Y diffusion along the coincidence interface of Rh(111) with O-terminated α-quartz SiO2(0001), matched at 13:4 surface cells, rotated by 13.9°, SiO2 strained by -1.5% and -1.5% by r2SCAN meta-GGA (remark: this method missed its lab check; an idealized interface) -> E_m of the substitutional Y–Rh vacancy pair along [-101] 3.22 eV, E_m of the substitutional Y–Rh vacancy pair along [1-21] 3.22 eV